Calculated properties

crystal; space group; case; method; result
PtPdGeSi (110); No. 26; 9.3 Å film; vdW-DF-C09; density of states within about 0.2 eV of the Fermi energy 0.354 states/eV per atom
orthorhombic MnP; Pnma; (001) surface, 5.9 Å film; PBEsol; "density of states within about 0.2 eV of the Fermi energy 0.829 states/eV per atom; spin polarization P close to the Fermi level -34.81 %; max. atomic spin moment ms 2.348 μB"
Tl2PbSnTe4 (100); No. 12; 14.8 Å film; PBEsol; density of states within about 0.2 eV of the Fermi energy 0.351 states/eV per atom
Ti; Fm-3m; -; PBEsol; "density of states within about 0.2 eV of the Fermi energy 1.726 states/eV per atom; avg. Fermi velocity vF 3.388 10⁵ m/s"
TaMoGe2Si2; -; (100) film, about 8 Å thick (on the ordered crystal's own axes), with C for the outermost Ge; PBE; density of states within about 0.2 eV of the Fermi energy 0.510 states/eV per atom
HfNbAl6 (010); No. 12; 5.8 Å film; r²SCAN; density of states within about 0.2 eV of the Fermi energy 0.663 states/eV per atom
TiNbO4 (100); No. 65; 16.6 Å film; PBEsol; density of states within about 0.2 eV of the Fermi energy 0.497 states/eV per atom
ZrPtGe2 (010); No. 31; 12.4 Å film; r²SCAN+SOC; density of states within about 0.2 eV of the Fermi energy 0.381 states/eV per atom
nickel disilicide; -; (111)-cut slab, about 9 Å thick; LDA; density of states within about 0.2 eV of the Fermi energy 0.330 states/eV per atom
Fe2Co2PtNi; No. 38; -; PBE; "density of states within about 0.2 eV of the Fermi energy 0.810 states/eV per atom; spin polarization P close to the Fermi level -58.06 %; max. atomic spin moment ms 2.894 μB"
MoReS4; No. 8; 2D sheet, 3 layers; LDA; density of states within about 0.2 eV of the Fermi energy 0.423 states/eV per atom
La2Co3 (110); No. 64; 8.5 Å film; r²SCAN; "density of states within about 0.2 eV of the Fermi energy 0.831 states/eV per atom; spin polarization P close to the Fermi level -39.27 %; max. atomic spin moment ms 1.622 μB"